First-principles data

According to RPBE on r2SCAN geometries, vacancy-mediated beryllium diffusion in nickel disilicide (NiSi2) (Fm-3m, cubic) (on Si's site, paired with a vacancy of Si, rich limits set by the pure elements or spontaneous vacancies, ignoring other compounds) (remark: the same calculation in r2SCAN missed its lab check; an upper bound; diffusion in real samples may be far faster) has a diffusion activation energy at the equilibrium vacancy concentration under Ni-rich conditions of 1.62 eV and a diffusion activation energy at the equilibrium vacancy concentration under Si-rich conditions of 2.09 eV.

According to RPBE on r2SCAN geometries, Mn migration by the vacancy mechanism in TiSi (Pnma) (on Ti's site, paired with a vacancy of Ti, axes b < c < a, rich limits set by the pure elements or spontaneous vacancies, ignoring other compounds) (remark: the same calculation in r2SCAN missed its lab check; diffusion in real samples may be far faster) has a diffusion activation energy at the equilibrium vacancy concentration under Ti-rich conditions of 5.83 eV and a diffusion activation energy at the equilibrium vacancy concentration under Si-rich conditions of 4.35 eV.